r2SCAN+rVV10 predicts that the (110) surface of RuPt [P4/mmm] (11.4 Å film) has an electronic density of states near the Fermi level (within about 0.2 eV) of 1.394 states/eV per atom.
PBEsol gives cubic RuCoCuAl [F-43m, #216] a net magnetic moment μ of 0.4 μB/atom.
r2SCAN predicts that a neutral Sr-site vacancy in tetragonal Sr2Pd4Ga3Al [P-4m2, #115] (supercell of 40 atoms) has a mean outward NN displacement Δr around the defect of -0.033 Å and a maximum displacement of a host atom from its unrelaxed position of 0.135 Å.
BEEF-vdW predicts that tetragonal LaSnSe [P4/nmm, #129] has an electronic density of states near the Fermi level (within about 0.2 eV) of 0.496 states/eV per atom.
r2SCAN predicts that Cd incorporated on the In sublattice in hexagonal InVSe2 [P-6m2, #187] (substitution level 1/9) has a ΔE_sub of 0.2 eV.
HISS predicts that the (100) surface of Rb2NiCl5 [I4mm] (14.1 Å film) has an ionization potential (IP) of 8.1 eV.
PBEsol predicts that Au substituting for Rh in La2Rh3Ni [R-3m] (1 in 12) has a ΔE_sub of 0.0 eV.
PBEsol predicts that the (1 1 1) surface of cubic MnSb2 [Pa-3, #205] (film thickness 7.5 Å) has a net magnetic moment μ of 1.0 μB/atom.
r2SCAN predicts that the (010) surface of PtAuAg2 [C2/m] (8.5 Å film) has a WF of 4.6 eV.
PBEsol+SOC gives the (101) surface of MnCo5 [P4/mmm] (4.7 Å film) an electronic density of states near the Fermi level (within about 0.2 eV) of 1.180 states/eV per atom, a highest spin moment of any atom of 3.363 Bohr magnetons and a maximum absolute local orbital moment of 0.110 Bohr magnetons.
HSE06 gives the (11-20) surface of Mg3La2Zn3 [R3m] (7.5 Å film) a WF of 3.4 eV.
HSE06 predicts that the (1 1 0) surface of tetragonal Ta3Ag2 [I4/mmm, #139] (film thickness 9.5 Å) (remark: doubtful: it includes the strain energy of another functional's geometry) has a γ_surf of 2.0 J/m2.